{"compound": "clean Si(001)-2×1, calculated in a cell of four dimers", "system": "neutral In atom on Si's site, 1.18 nm² cell", "method": "r²SCAN+rVV10", "mean length of the In atom's bonds to the host (in the top atomic layer) [Å]": 2.61, "mean length of the In atom's bonds to the host (in the second atomic layer) [Å]": 2.67, "mean length of the In atom's bonds to the host (in the third atomic layer (between the dimer rows)) [Å]": 2.58, "mean length of the In atom's bonds to the host (in the third atomic layer (under a dimer row)) [Å]": 2.83, "mean length of the In atom's bonds to the host (in the fourth atomic layer (between the dimer rows)) [Å]": 2.56, "mean length of the In atom's bonds to the host (in the fourth atomic layer (under a dimer row)) [Å]": 2.62}